* fluorinated α-Al2O3(0001), with 15.3 bridging F per nm², after replacing 0.7 O per nm² by 2 F each, reaction O(surface) + 2 HF(g) → 2 F(surface) + H2O(g), 1.37 nm² cell: RPBE//r2SCAN+rVV10 (remark: not checked against measurements; a rebuilt layer, which a real surface needn't reach) ΔE$_r$ averaged over coverage from 0 to this value -0.25 eV
* initially bare Ag(100), after adsorbing 18.1 Br per nm², reaction HBr(g) → Br(surface) + 1/2 H2(g), 1.33 nm² cell: rev-vdW-DF2//r2SCAN+rVV10 (remark: r2SCAN+rVV10 missed its lab check; a rebuilt layer, which a real surface needn't reach) ΔE$_r$ averaged over coverage from 0 to this value -0.71 eV
* hydroxylated monoclinic HfO$_2$(001), with 7.6 bridging OH per nm², after replacing 3.8 OH per nm² by F, reaction OH(surface) + 1/2 F2(g) → F(surface) + 1/2 O2(g) + 1/2 H2(g), lateral cell area of 1.05 nm²: HSE06//r2SCAN+rVV10 (remark: not checked against measurements) ΔE$_r$ averaged over coverage from 0 to this value -0.76 eV
* initially bare InP(110), after adsorbing 16.3 F per nm², reaction 1/2 F2(g) → F(surface), 1.47 nm² cell: rev-vdW-DF2//r2SCAN+rVV10 (remark: r2SCAN+rVV10 missed its lab check on metals; a rebuilt layer, which a real surface needn't reach) ΔE$_r$ averaged over coverage from 0 to this value -3.28 eV, mean reaction energy between 12.2 nm⁻² and this coverage -3.25 eV
* Si$_{0.5}$Ge$_{0.5}$(100)-(2×1), with one H on each dimer atom, after replacing 3.3 H per nm² by Cl, reaction H(surface) + HCl(g) → Cl(surface) + H2(g), lateral cell area of 1.23 nm²: rev-vdW-DF2//r2SCAN+rVV10 (remark: r2SCAN+rVV10 missed its lab check on metals; one random arrangement of the alloy) ΔE$_r$ averaged over coverage from 0 to this value -0.85 eV, mean reaction energy between 1.6 nm⁻² and this coverage -0.85 eV
* InGaZnO$_4$ (amorphous, OH-terminated, rearranged) with F substituted for OH at an areal density of 5.2 nm⁻², reaction OH(surface) + HF(g) → F(surface) + H2O(g), lateral cell area of 1.16 nm²: r2SCAN+rVV10 (remark: not checked against measurements; one patch of a glass that a learned potential made) ΔE$_r$ averaged over coverage from 0 to this value -0.19 eV, mean reaction energy between 3.4 nm⁻² and this coverage -0.10 eV
* rearranged form of bare β-Ga2O3(010), after adsorbing 10.2 HCl per nm², reaction HCl(g) → HCl(surface, split or whole), 1.37 nm² cell: rev-vdW-DF2//r2SCAN+rVV10 (remark: not checked against measurements; a rebuilt layer, which a real surface needn't reach) ΔE$_r$ averaged over coverage from 0 to this value -1.36 eV, mean reaction energy between 7.3 nm⁻² and this coverage -0.51 eV
* (10$\bar{1}$0)-oriented wurtzite ZnO with 4.5 HF/nm² adsorbed on a previously adsorbate-free surface, reaction HF(g) → HF(surface, split or whole), lateral cell area of 1.34 nm²: HSE06//r2SCAN+rVV10 (remark: not checked against measurements; a rebuilt layer, which a real surface needn't reach) ΔE$_r$ averaged over coverage from 0 to this value -1.48 eV, mean reaction energy between 3.0 nm⁻² and this coverage -1.28 eV